Task: estimate the B1WC result for In5GaP4Sb2 (C222) (+1% strain applied along the [010] axis).
Answer: computed smallest direct gap 0.548 eV

Q: What does HSE06 give for CaPtSiGe2 (I4mm) (+2.4% biaxial (110) strain at constant perpendicular cell length) (remark: without LO-TO splitting)?
A: The maximum zone-center phonon frequency (no LO-TO splitting) is 336 cm^-1.

Q: What does N12 give for Nb4TiMo3 (P4/mmm)?
A: The cell volume per atom is 16.6 A^3/atom.

Q: What does MACE-MPA-0 (machine-learned potential) give for BaCrF6 (R-3m) (+1% biaxial strain in the (0001) plane)?
A: The lowest zone-center optical phonon frequency (negative if imaginary) is 50.11 cm^-1.

Task: estimate the r2SCAN result for InGaAl4N3P3 (Cm).
Answer: lowest zone-center optical phonon frequency (negative if imaginary) 97.55 cm^-1

Task: estimate the PET-OMAD-S (machine-learned potential) result for TaNb2Ag6In3 (Cmmm) (remark: doubtful: the cell isn't fully relaxed).
Answer: Hill-averaged shear modulus GH 29.02 GPa, modulus of elasticity (Hill average) 80.31 GPa, Poisson's ratio νH in the Hill approximation 0.384, longitudinal sound velocity vl (polycrystalline) 3.837 km/s, transverse acoustic velocity vT in polycrystalline form 1.667 km/s and elastic Debye temperature θD 213.9 K

Task: estimate the PBE0-1/3 result for BAl2N3 (Cc) (-1% biaxial strain parallel to (100)).
Answer: computed smallest direct gap 6.035 eV

Task: estimate the GLLB-SC result for Ba3STe2 (P-3m1).
Answer: me* 0.41 m₀

Task: estimate the PBEsol result for Ti2Si (P-62m).
Answer: density of states N(E) averaged over approximately EF ± 0.2 eV 0.569 states/eV per atom

Task: estimate the PBEsol result for LaTiAs (P4/nmm).
Answer: ρλ figure of merit for basal-plane transport 16.77 10⁻¹⁶ Ω m², bulk resistivity × MFP, c direction 36.95 10⁻¹⁶ Ω m², Poisson's ratio νH in the Hill approximation 0.341, longitudinal sound velocity vl (polycrystalline) 4.149 km/s, transverse acoustic velocity vT in polycrystalline form 2.039 km/s and elastic Debye temperature θD 244.0 K

Task: estimate the LDA result for IBr3 (P-1) (external pressure of 2 GPa).
Answer: lowest zone-center optical phonon frequency (negative if imaginary) 41.25 cm^-1

Q: What does PBEsol give for WIr4Al5 (P4/mmm)?
A: The lowest zone-center optical phonon frequency (negative if imaginary) is 66.21 cm^-1.